Simulation summary

compound, symmetry, case, theory, remark, result
NbFeB (niobium iron boride), No. 51, -, r2SCAN, -, calculated band gap 0.00 eV
Y-Pt compound YPt3, No. 194, -, r2SCAN, -, density of states at the Fermi energy 0.83 per eV per atom
GaSnSe2 (gallium tin selenide), No. 140, -, r2SCAN+rVV10, -, shortest Ga–Se distance 2.44 Å; shortest Sn–Se distance 3.03 Å
KBiCdBr6 (potassium bismuth cadmium bromide), No. 163, -, HSE06, -, calculated lowest direct bandgap 4.54 eV; bandgap calculated with spin–orbit coupling (SOC) 3.34 eV; calculated E_g^dir (with SOC) 3.36 eV
Sr3Zn2Ge4 (strontium zinc germanide), No. 12, -, r2SCAN, -, average imaginary part of the interband relative permittivity (800–2500 nm) 13
Mg-Ni-In compound MgNi3In2, No. 65, -, r2SCAN, -, reflectivity (450 nm) 35 %; reflectivity (550 nm) 40 %; reflectivity (633 nm) 45 %; reflectivity (650 nm) 47 %
VCu4Zn5, P4/mmm, -, r2SCAN, -, magnetic moment per atom 0.00 Bohr magnetons per atom
Pd8BiP2 (palladium bismuth phosphide), No. 12, -, r2SCAN, -, volume-specific absorption cross-section σ_abs/V of a small sphere in H₂O (400–700 nm) 20 μm²/μm³; volume-specific absorption cross-section σ_abs/V of a small sphere in H₂O (700–1350 nm) 5.7 μm²/μm³
Ba3Mo2O6N2, R-3m, -, r2SCAN shifted to the HSE06 gap, -, index of refraction at 589 nm for light polarized perpendicular to the c-axis 2.03; refractive index n in the crystallographic c direction at λ = 589 nm 2.30
Li2NpSe3 (lithium neptunium selenide), No. 65, -, HSE06, -, calculated band gap 1.69 eV
Sr2Ge2Bi, No. 65, -, r2SCAN+rVV10, "metallic, and in good metals electrons carry most of the heat", B/G ratio 2.54; speed of longitudinal sound waves 3.36 km s⁻¹; transverse acoustic velocity 1.71 km s⁻¹; v_m 1.91 km s⁻¹; Debye temperature 186 K; glass limit of κ_lat 0.40 W/(m·K)
Na3PrHo2Se6 (sodium praseodymium holmium selenide), No. 12, -, HSE06, 4f levels left out, calculated band gap 2.59 eV
RbClO2, No. 63, -, r2SCAN shifted to the HSE06 gap, -, refractive index in the long-wavelength limit 1.61; clamped-ion dielectric permittivity ε(∞) 2.60; refractive index n (λ = 589 nm) 1.63; birefringence in the long-wavelength limit 0.278; birefringence (λ = 589 nm) 0.293; Abbe no. 51
MnRh3, Pmmn, -, r2SCAN, -, electric field gradient V_zz at Mn 0.20 ×10²¹ V/m²; asymmetry parameter η of the Mn EFG tensor 0.29; size of the Mn NMR quadrupolar coupling C_Q 1.62 MHz; Mn NQR frequency ν_NQR (highest line) 0.478 MHz
CsTl2Sn2Cl7 (cesium thallium tin chloride), No. 44, 119Sn Mössbauer spectrum, r2SCAN+rVV10, -, isomeric shift of Sn referred to CaSnO3 or SnO2 3.77 mm/s; ΔE_Q(Sn) 0.99 mm/s; electric field gradient V_zz at Sn -11.9 ×10²¹ V/m²; asymmetry parameter η of the Sn EFG tensor 0.23
GaH2P3O10·2H2O, No. 13, -, HSE06, -, calculated lowest direct bandgap 7.47 eV; bandgap calculated with spin–orbit coupling (SOC) 7.47 eV